Compound & Space group & System & Theory & Calculated maximum gap around the Fermi energy [eV] & Calculated E_gap (HOMO-LUMO) [eV] & net spin magnetization integrated over the cell [Bohr magnetons] & Maximum spin magnetic moment on a single atom [Bohr magnetons] \\
\hline
hexagonal Sr6AlGaN6 & #174 & substitutional C impurity at the N site (CN) (next to 1 Ga), substitution level 1/12 & PBE0+D3(BJ) & 1.656 & 1.656 & 1 & 0.459 \\